DFT (PBEsol) run on In2PdNi3 (P-6m2, no. 187) finished: ρ(300 K) = 50 μΩ·cm